Calculated properties

Within optB88-vdW//rev-vdW-DF2, the reaction Ir(acac)3(g) + 3/2 SiH4(g) → Ir(s) + 3/2 SiH3OC(CH3)(CHC(CH3)(O))(g) + 3 C2H4(g) + 3/2 CO2(g) (acac: acetylacetonate) (remark: this method missed its lab check, putting depositions too far uphill) is found to have an E$_{elec}$(products) − E$_{elec}$(reactants) of 0.57 eV, a reaction free energy at 200 °C with each gas at 1 bar of -2.45 eV, a reaction free energy at 300 °C with each gas at 1 bar of -3.05 eV and a reaction free energy at 400 °C with each gas at 1 bar of -3.64 eV. Within ωB97M-V/SMD//B3LYP-D4, the first transition state in the aqueous cleavage of the Si-N bond of Si(OSi(OH)3)(OH)2-NHSiH3 (a cluster model of nitride with silica on it) by F⁻ with NH4⁺ (3 further explicit waters, etchant at 1 mol/L, its parts already together, associative path; at this point: Si-F forms) is found to have a Si-N WBO (bond to leaving group) of 0.80, an IAO partial charge of the central Si of 1.87 e, an IAO partial charge of the leaving nitrogen atom of -1.18 e and a Wiberg bond order of the Si–F bond being formed of 0.18. Within ωB97M-V/SMD//B3LYP-D4 with no outer waters, the aqueous species CaBr(H$_{2}$O)$_{6}$⁺ (monocapped octahedral, singlet) is found to have a Wiberg index for the calcium–bromine bond of 0.10 and a Wiberg index of the calcium–water bond of 0.06. Within HSE06 ΔSCF on r²SCAN geometries, the O atom (of those within 4 Å) whose 1s level changes most at an O vacancy holding one H (charge +1) in a-GaZnO (Ga:Zn = 1:5) (remark: not checked against measurements; a learned potential made the glass; some sites include a lasting rearrangement of the glass) is found to have a 1σ spread of the O 1s core-level binding-energy shift over 22 sites of 0.55 eV. Nb$_{5}$B$_{6}$ [Cmmm, No. 65] (orientation-averaged, single crystal, totally diffuse boundaries (p = 0), setting with a < b) was studied in r²SCAN + SOC + a Boltzmann size-effect model (remark: not checked against measurements; its bulk resistivity comes from a calculation that missed its lab check), where its electrical resistivity at T = 295 K for a square cross-section interconnect line with 5 nm width equals 37.9 micro-ohm cm, its electrical resistivity at T = 295 K for a square cross-section interconnect line with 10 nm width equals 25.0 micro-ohm cm, its electrical resistivity at T = 295 K for a square cross-section interconnect line with 20 nm width equals 18.5 micro-ohm cm and its electrical resistivity at T = 295 K for a square cross-section interconnect line with 50 nm width equals 14.7 micro-ohm cm. Within r2SCAN meta-GGA, N on O's site next to P on Ge's site in alpha-quartz GeO2 [P3121] (charge 0, C1 symmetry, local vibrational mode: the 5th highest of 7, in a phonon gap) (remark: its lab check passed, but had no case like this) is found to have an isotopic shift in harmonic frequency on replacing the defect's ¹⁴N with ¹⁵N of -1.8 cm^-1 and a ¹⁶O → ¹⁸O isotope shift of the harmonic frequency for an O atom 1.58 Å from the defect P atom of -8.7 cm^-1. Within r²SCAN + defect scattering theory, the (v$_{\mathrm{Al}}$–O$_{\mathrm{i}}$) defect complex in CaAl$_{4}$ [I4/mmm, No. 139] (V_Al at Wyckoff 4d) (remark: not checked against measurements) is found to have a Δρ$_{0}$,avg/c in the dilute limit of 37.0 μΩ cm per at.%, a dρ_0,a/dc (c → 0) of 22.5 μΩ cm per at.% and a dilute-limit defect resistivity per at.% for current along c of 66.0 μΩ cm per at.%. Within B3LYP-D4/C-PCM, the third transition state in the aqueous cleavage of the Si-H bond of SiH2(NH2)-H (a cluster model of hydrogen-rich nitride or polysilazane) by F⁻ (3 further explicit waters, etchant at 1 mol/L, associative path; at this point: Si-O forms) is found to have a silicon–hydrogen separation along the bond to the leaving group of 1.509 angstrom, an abs(ν$_{imag}$) of 161 cm^-1, a bond-forming Si–O distance of 2.508 angstrom and a ∠(incoming group···central atom–leaving group) of 175 deg. Within r²SCAN+rVV10, the etch step (*Ge)2GeI2 → the surface without it + GeI2(g) (GeI2 leaving; once the site has reacted with 1 HI) on Ge(100)-(2×1), with one H on each dimer atom (1.28 nm² cell) (remark: this method missed its lab check on desorption) is found to have a reaction energy E$_{rxn}$ with the separated products as the final state of 2.38 eV and an energy required to desorb the volatile reaction product of 0.78 eV. Within HSE06 hybrid DFT, interstitial H near the interface of SiO2 on Si(001) under 1.5% biaxial compression (1.4 Å into the amorphous SiO2 from interface 1, bonded to 1 Si at charge +1, bonded to 1 O at charge -1) (remark: one site in one model; its rebonding leaves an atom further out short of a bond; the H stays a proton, with its electrons on the stack's own atoms; this method missed its lab check) is found to have a Hubbard U of the defect level, U_eff, with q = 0 as the middle charge state of -0.39 eV. One HF molecule in amorphous SiO_x (x = 1.5) in a supercell of composition Si$_{44}$O$_{66}$ (at one cell's bottleneck, in a ring of 7 Si and 5 O atoms, centred 2.05 Å from the nearest atom of the undisturbed glass, closest contact H to O 1.43 Å) was studied in r²SCAN on r²SCAN+rVV10 geometries (remark: not checked against measurements; the glass is a bond-switching model), where its permeation barrier (highest point on the lowest-barrier path through the glass, relative to the free gas) equals 0.33 eV and its migration energy E$_{m}$ (deepest site to the peak of the lowest-barrier path across the glass) equals 0.76 eV. SiH3SiHSiH3 adsorbed on Ni-terminated δ-Ni2Si(100) (axes b < a < c) precovered with 5.7 CO per nm² (1.05 nm² cell) was studied in optB88-vdW//rev-vdW-DF2 (remark: the same calculation in rev-vdW-DF2 missed its lab check on clean surfaces; the layer rearranges into a higher form than its reference, and a lower one may exist; an adsorbate has partly split; a bond is so stretched that an adsorbate may be little more than its pieces; an adsorbed state may be short-lived), where its ΔΔE_ads vs. clean surface (positive = weaker binding) equals 1.74 eV. Within HSE06//r²SCAN+rVV10, Cl-for-H exchanged 4H-SiC(0001) (1.0 per nm²) starting from one H on every top Si (0.98 nm² supercell) (remark: on the hexagonally stacked one of this polytype's two terraces; r2SCAN+rVV10 missed its lab check on level shifts) is found to have a vacuum potential energy step change from the unmodified surface, relative to the deep-slab potential of 0.17 eV. Within DD-PBE0 on HSE06 geometries, a vacancy of O next to a vacancy of O in InGaZnO4 [P2/m] (Ga and Zn ordered in rows, charge +1, spin 1/2, on the O site with 3 In and 1 Zn at a mean 2.12 Å and the O site with 3 In and 1 Zn at a mean 2.12 Å, about C2h symmetry, nucleus: Zn with 4 O at 1.93 to 2.17 Å, 3.75 Å from the atom with the most spin, mean of 2 alike) (remark: this charge is never the stable one; the isotropic part lacks core polarization) is found to have an isotropic hyperfine coupling constant of ⁶⁷Zn of 16.9 MHz and a Zn-67 anisotropic HFCC A$_{dip}$ (A∥ = A$_{iso}$ + 2A_dip) of 2.10 MHz. Within RPBE, W self-diffusion along the coherent interface of W(001) with TiN(001) (1:1 lattice match, 0° rotation, strains of 5.9% and 5.9% in TiN) (remark: the same calculation in r2SCAN missed its lab check; an idealized interface) is found to have a Q along [010] (formation + migration) of 5.12 eV, a Q along [-100] (formation + migration) of 5.12 eV and a minimum activation energy over directions, referenced to bulk diffusion of 0.24 eV. The point defect Ce$_{\mathrm{Zn}}$ in ordered ZnSe$_{0.25}$S$_{0.75}$ [P-43m, No. 215] (ordered phase of the alloy) was studied in G₀W₀@r²SCAN + r²SCAN relaxation energies (remark: less sure for a partly filled d or f shell; a charge may not be stable; the host's gap may be too narrow; a doubtful quasiparticle; not converged with the cell's size; not checked against measurements), where its (+2/+1) defect level above the top of the valence band equals 0.29 eV.